Simulation summary

trigonal ordered W0.5Mo0.5N [P3m1], (11-20) surface plane, 7.3 Å slab
functional: DFT-PBEsol
electronic DOS in a window of about ±0.2 eV centered on the Fermi energy: 0.469 states/eV per atom

monoclinic BaNi2As2 [C2/m]
functional: DFT-PBEsol
electronic DOS in a window of about ±0.2 eV centered on the Fermi energy: 0.693 states/eV per atom

orthorhombic BaCoMnGe2 [Fdd2], (010) surface plane, 5.3 Å slab
functional: DFT-PBE
remark: doubtful
electronic DOS in a window of about ±0.2 eV centered on the Fermi energy: 0.507 states/eV per atom
degree of spin polarisation around E_F: 24.59 %

orthorhombic SrNiO2 [Cmcm], (001) surface plane, 3.7 Å slab
functional: DFT (LDA)
electronic DOS in a window of about ±0.2 eV centered on the Fermi energy: 0.948 states/eV per atom
degree of spin polarisation around E_F: -94.61 %
largest local spin magnetic moment μ_spin: 0.716 μB

tetragonal HfVO4 [P-42_1m], (100) surface plane, 7.0 Å slab
functional: WC
remark: doubtful
electronic DOS in a window of about ±0.2 eV centered on the Fermi energy: 0.183 states/eV per atom

tetragonal Sn2CuO3 [P4/nmm], nanosheet, thickness of 2 layers
functional: rev-vdW-DF2
electronic DOS in a window of about ±0.2 eV centered on the Fermi energy: 0.207 states/eV per atom

hexagonal HfMoN2 [P-6m2]
functional: revPBE
electronic DOS in a window of about ±0.2 eV centered on the Fermi energy: 0.269 states/eV per atom
average v_F: 2.430 10⁵ m/s

hexagonal MnBi [P6_3/mmc], (11-20) surface plane, 6.3 Å slab
functional: DFT-PBEsol
electronic DOS in a window of about ±0.2 eV centered on the Fermi energy: 0.523 states/eV per atom
degree of spin polarisation around E_F: -12.06 %
largest local spin magnetic moment μ_spin: 3.756 μB

hcp Ag [P63/mmc]
functional: DFT (LDA)
electronic DOS in a window of about ±0.2 eV centered on the Fermi energy: 0.279 states/eV per atom
average v_F: 13.40 10⁵ m/s

tetragonal MnFeNi2 [I-4m2], (100) surface plane, 7.1 Å slab
functional: DFT-PBE
electronic DOS in a window of about ±0.2 eV centered on the Fermi energy: 1.008 states/eV per atom
largest local spin magnetic moment μ_spin: 3.846 μB

HfZr [P-6m2], (11-20) surface, 7.9 Å film
functional: DFT-r2SCAN
remark: doubtful
electronic DOS in a window of about ±0.2 eV centered on the Fermi energy: 0.685 states/eV per atom

monoclinic Hf2Ta3 [C2/m], (110) surface plane, 8.8 Å slab
functional: DFT-PBEsol
electronic DOS in a window of about ±0.2 eV centered on the Fermi energy: 1.319 states/eV per atom

Ni3Sn2Bi2 [C2/m], (110) surface, 7.7 Å film
functional: DFT-PBEsol
electronic DOS in a window of about ±0.2 eV centered on the Fermi energy: 0.494 states/eV per atom

CaNi2Ge2 [I4/mmm], (100) surface, 4.0 Å film
functional: DFT-PBEsol
electronic DOS in a window of about ±0.2 eV centered on the Fermi energy: 0.689 states/eV per atom

orthorhombic Au2InSn [Pmn2_1]
functional: DFT-PBEsol
electronic DOS in a window of about ±0.2 eV centered on the Fermi energy: 0.378 states/eV per atom

monoclinic TaSnSe4 [P2/m], nanosheet, layer number N = 1
functional: LDA (VWN)
electronic DOS in a window of about ±0.2 eV centered on the Fermi energy: 0.443 states/eV per atom